DFT results

perovskite MgNi$_3$C was studied in r²SCAN (remark: the magnetic order is undecided), where its magnetic moment per atom equals 0.11 μB/atom.

The (012) surface plane of ordered Cs$_2$Te$_{1.5}$S$_{1.5}$ (P2$_1$, No. 4) was studied in r2SCAN+rVV10, where its surface energy equals 0.27 J/m².

Within r²SCAN, Ni$_3$PtSi$_4$ (P2$_1$/m, No. 11) is found to have a magnetic moment per atom of 0.00 μB/atom.

Within r²SCAN, the (101) surface plane of Cu$_2$HgSiS$_4$ (I-42m, No. 121) is found to have a surface energy of 0.46 J/m².

Sr$_2$NiH$_6$ (Cmce, No. 64) was studied in r²SCAN, where its atomic volume equals 11.2 Å3/atom.

Ba$_3$CoO$_6$ (P-1, No. 2) (temperature: 300) was studied in Boltzmann equation in PET-OMat, on a structure that the potential relaxed and DFT didn't, where its mean relative phonon linewidth at 300 K (BTE, machine-learning potential) equals 27.28 %.

Within r²SCAN, KCo$_2$S$_2$ (I4/mmm, No. 139) is found to have an incompressibility of 53 GPa.

Within Boltzmann equation in r2SCAN, TaSn3Nd3PbO14 (#152) (temperature: 300) is found to have an isotropic average of the lattice thermal conductivity at 300 K at the r2SCAN level of 1.5 W/(m·K), a lattice thermal conductivity along the least conductive direction at 300 K (BTE, r2SCAN) of 1.49 W/(m·K), a κ$_L$,max/κ$_L$,min at 300 K (r2SCAN, BTE) of 1.00 and an average frequency-normalised phonon broadening at 300 K at the r2SCAN level of 4.1 %.